First-principles data

Nb2VCo3 [P6_3/mmc] / DFT (r2SCAN) / colour CIELAB (L*): 83 / colour CIELAB (a*): -1 / colour CIELAB (b*): 1 / colour CIELAB (C*): 1
Na3Ag(NO3)4 [R32] / hybrid DFT (HSE06) / calculated band gap: 4.24 eV
AuGa [Cmcm] / DFT (r2SCAN) / field gradient Vzz (Ga): -7.44 ×10²¹ V/m² / field gradient's asymmetry (Ga): 0.84 / quadrupole coupling size (Ga): 30.8 MHz / highest NQR line (Ga): 17.1 MHz
BaMo(PO4)2 [P-3] / r2SCAN+U / elastic constant (C11): 111 GPa / elastic constant (C12): 16.9 GPa / elastic constant (C13): 35.9 GPa / elastic constant (C33): 83.0 GPa / elastic constant (C44): 20.6 GPa / elastic constant (C14): 5.3 GPa
C14H12N4O5 [P-1] / hybrid DFT (HSE06) / calculated least direct gap: 2.34 eV / calculated band gap with spin-orbit coupling: 2.31 eV
MnBPO [Pmc2_1] / DFT (r2SCAN) / formation energy: -0.98 eV/atom
SrAg2F6 [P2_1/m] / DFT (r2SCAN) / magnetic moment: 0.00 μB/atom
CaSc2S4 [Fd-3m] / DFT (r2SCAN) / gap slope with pressure: -7.5 meV/GPa / calculated gap slope with log volume: 0.52 eV / calculated least direct gap slope with log volume: 0.52 eV / hydrostatic bulk modulus: 68.7 GPa
(XeF2)(IF5) [I4/m] / r2SCAN+rVV10 / hole mass (in the ab plane): 3.0 m_e / hole mass (along c): 3.1 m_e
alpha-NaCuPO4 / DFT (r2SCAN) / elastic constant (C11): 131 GPa / elastic constant (C12): 27.5 GPa / elastic constant (C13): 41.1 GPa / elastic constant (C22): 52.9 GPa / elastic constant (C23): 23.6 GPa / elastic constant (C33): 146 GPa
HoPaS4 [P2/m] / r2SCAN+rVV10 / electron effective mass: 4.70 m_e
Ba2MnAu3Sb4 [P-4m2] / r2SCAN+rVV10 / formation energy: -0.67 eV/atom
NaTl-type LiCd / DFT (r2SCAN) / states at the Fermi level per eV per atom of its element (Cd 4d): 0.004
V2O4F [Cc] / r2SCAN+U / largest spin moment within a sphere: 0.70 μB / best other order less best altermagnet: -1.0 meV per magnetic atom
ScZr2N3 [P-3m1] / DFT (r2SCAN) / interband ε2 (3 eV): 1.5 / interband ε2 (5 eV): 5.9
Y6Si2BiSe3 [C2/m] / r2SCAN+rVV10 / unscreened plasma energy of free electrons: 3.06 eV / least unscreened plasma energy over polarisations: 2.88 eV / lowest plasmon: 15.59 eV / interband onset: 0.66 eV / sunlight absorbed by an opaque piece: 62 % / daylight through a 10 nm film: 43 %
Y2OBr3 [C2/m] / r2SCAN+rVV10 / mean Bader charge (Y): 1.94 e / mean Bader charge (O): -1.49 e / mean Bader charge (Br): -0.75 e
BaBiAlSe4 [P2_1/m] / r2SCAN shifted to the HSE06 gap+SOC / refractive index at long wavelengths: 2.89 / electronic permittivity: 8.37 / refractive index at 589 nm: 3.60 / birefringence at long wavelengths: 0.168 / birefringence at 589 nm: 0.667 / onset of direct absorption at 1 per μm: 1.78 eV
La5Ge3 [P63/mcm] / DFT (r2SCAN) / log moment slope with log volume: -1.38 / hydrostatic bulk modulus: 52.4 GPa
Rb3Co(NO3)Cl4 [Pnma] / r2SCAN+U / mean spins with what they induce (Co): 3 μB
Sr4AsI5 [C2/m] / r2SCAN+rVV10 / electron density of states mass: 1.1 m_e / effective density of conduction states at 300 K: 3e+19 per cm³ / distance to the next conduction band: 0.37 eV / hole mass: 1.2 m_e / hole density of states mass: 2.1 m_e / effective density of valence states at 300 K: 7.9e+19 per cm³
AgTcH2Cl8 [P-1] / r2SCAN+rVV10 / calculated least direct gap: 0.18 eV
Y2PtAg3 [Pmm2] / DFT (r2SCAN) / elastic constant (C44): 0.3 GPa / elastic constant (C55): 13.8 GPa / elastic constant (C66): 23.3 GPa
O3-type sodium chromium disulfide / DFT (r2SCAN) / calculated least direct gap slope with log volume: -0.62 eV / log moment slope with log volume: 0.30 / hydrostatic bulk modulus: 64.5 GPa
HgGeI4 [C2/m] / r2SCAN+rVV10 / mean Bader basin volume (Hg): 22.8 Å³ / mean Bader basin volume (Ge): 19.2 Å³ / mean Bader basin volume (I): 43.1 Å³
PdAuGa4 [P4/mmm] / DFT (r2SCAN) / mean Bader basin volume (Pd): 20.5 Å³ / mean Bader basin volume (Au): 24.5 Å³ / mean Bader basin volume (Ga): 15.8 Å³
Ca3Ni3Zn8 [Immm] / DFT (r2SCAN) / formation energy: -0.24 eV/atom
HoB12H12 [C2/c] / DFT (r2SCAN) / formation energy: -0.29 eV/atom
Ba2Cu2In [Cmmm] / DFT (r2SCAN) / absorption of a small sphere in water (400 to 700 nm): 26 μm²/μm³ / absorption of a small sphere in water (700 to 1350 nm): 8.0 μm²/μm³
RbNiNpSe3 [P21/m] / r2SCAN+rVV10 / states at the Fermi level: 0.27 per eV per atom
Ba3Sr8Ca3 [C2/m] / DFT (r2SCAN) / plasma frequency: 1.24 eV / rms Fermi velocity: 2.06 ×10⁵ m/s / resistivity times mean free path: 75.7 ×10⁻¹⁶ Ω m² / lowest plasma frequency: 1.05 eV / highest plasma frequency: 1.38 eV / resistivity times mean free path along best axis: 63.1 ×10⁻¹⁶ Ω m²
EuMg2H6 [P4/mmm] / hybrid DFT (HSE06) / calculated band gap: 1.53 eV